{"formula": "Ge(100)-(2×1), with one H on each dimer atom", "case": "band of the rock of CH2 bonded to C and N (mixed with the rock of CH3 bonded to C; rock of CH3 bonded to N; the higher in wavenumber of 2 such; 2 modes per cell) at the reacting site after the step Ge-H* + Hf(NEtMe)4 → Ge-Hf(NEtMe)3* + HNEtMe, 1.3 nm² cell", "xc": "r2SCAN+rVV10", "remark": "the product may have lower forms", "lowest harmonic frequency in the band [cm⁻¹]": 1155, "highest harmonic frequency in the band [cm⁻¹]": 1160}
{"formula": "amorphous-phase InGaZnO4", "case": "O atom (bonded to 2 Ga and 2 Zn; 3.32 Å from the defect) at interstitial H (charge +1; as a hydroxyl; nearest metals Ga at 2.4 Å, In at 2.6 Å, Ga at 2.8 Å, Ga at 2.9 Å and Zn at 3.0 Å)", "xc": "HSE06 on r2SCAN geometries", "remark": "such values missed their lab check; a learned potential made the glass; includes a lasting rearrangement of the glass", "¹⁷O quadrupole coupling C_Q (eQV_zz/h) [MHz]": 3.71}